Simulation summary

zinc-blende ZnS (F-43m), Rh on Zn's site / DD-RSH-CAM / lower end of the stable charge-state range -1 e
clausthalite (PbSe), C incorporated on the Pb sublattice / hybrid DFT (HSE06) (remark: a lower state may be missing; a further charge may be stable; this method missed its lab check) / lower end of the stable charge-state range 0.00 e
stibnite Sb2S3, P interstitial / r²SCAN+rVV10 with HSE06 band edges (remark: a lower state may be missing; a charge may not be stable) / lower end of the stable charge-state range -3 e
magnesium zinc oxide (MgZnO2) (Pmc21, no. 26), Au incorporated on the Zn sublattice, ordered phase of the alloy / DD-RSH-CAM (remark: this method missed its lab check) / lower end of the stable charge-state range -1 e